DFT results

Crystal & System & Method & Remark & Result \\
\hline
In-Ga-O in the amorphous phase (In:Ga at. ratio 1:5) & Ga atom (bonded to 4 O; to 5 O without the defect; 2.09 Å from the defect) at an O vacancy (charge 0; the missing O was bonded to 3 Ga; nearest metals Ga at 1.4 Å, Ga at 1.7 Å, Ga at 2.1 Å, Ga at 3.1 Å and Ga at 3.6 Å) & r²SCAN & such values missed their lab check; a learned potential made the glass & quadrupole coupling C_Q of ⁷¹Ga 39.3 MHz; field-gradient asymmetry η 0.18 \\
Ga-Zn-O in the amorphous phase (Ga:Zn at. ratio 5:1) & Ga atom (bonded to 5 O; 2.34 Å from the defect) at interstitial H (charge +1; as a hydroxyl; nearest metals Ga at 2.3 Å, Ga at 2.4 Å, Ga at 2.5 Å, Ga at 2.6 Å and Ga at 3.4 Å) & LAK on r2SCAN geometries & such values missed their lab check; a learned potential made the glass; includes a lasting rearrangement of the glass & quadrupole coupling C_Q of ⁷¹Ga -14.1 MHz \\
non-crystalline Ga2O3 & Ga atom (bonded to 4 O; 3.31 Å from the defect) at an O vacancy with one H 3.0 Å away (charge -1; as H on metal; the missing O was bonded to 3 Ga; the metals nearest to the vacant site are Ga at 1.0 Å, Ga at 1.8 Å, Ga at 2.5 Å, Ga at 3.0 Å and Ga at 3.2 Å) & r²SCAN & such values missed their lab check; a learned potential made the glass; metals trap two of the electrons; includes a lasting rearrangement of the glass & quadrupole coupling C_Q of ⁷¹Ga 11.6 MHz; field-gradient asymmetry η 0.18 \\
Ga-Zn-O in the amorphous phase (Ga:Zn at. ratio 1:1) & Ga atom (bonded to 5 O at 1.83 to 2.19 Å), quenched sample no. 4, free of defects & HSE06 on r2SCAN geometries & such values missed their lab check; a learned potential made the glass & quadrupole coupling C_Q of ⁷¹Ga -18.0 MHz \\